{"compound": "alpha-CW2", "space_group": "P-3m1", "method": "DFT-HSE06", "volume per atom [Å³/atom]": 12.4}
{"compound": "Cd2Ag2ScLaSb4", "space_group": "P3m1", "method": "vdW-DF-C09", "computed energy band gap [eV]": 0.00}
{"compound": "AlBaBr6", "space_group": "Fm-3m", "system": "at 1.5 GPa", "method": "DFT (LDA)", "volume per atom [Å³/atom]": 40.0}
{"compound": "BiMnFr", "space_group": "P4/nmm", "method": "DFT-HSE06", "total magnetic moment per atom [μB/atom]": 0.00}
{"compound": "InCuBa2O3S", "space_group": "P4/nmm", "method": "MACE-MPA-0 (machine-learned potential)", "remark": "without LO-TO splitting", "highest optical phonon frequency at Γ [cm⁻¹]": 530}
{"compound": "BiSbO4", "space_group": "Cmmm", "method": "optPBE-vdW", "formation energy per atom [eV/atom]": -1.43}
{"compound": "Ni2MgSrSi2", "space_group": "P-3m1", "system": "on the lattice of SrMgPt2Si2", "method": "HSE12", "computed energy band gap [eV]": 0.00}
{"compound": "AlPdTcTi", "space_group": "F-43m", "method": "RPA@r2SCAN", "formation energy per atom [eV/atom]": -0.68}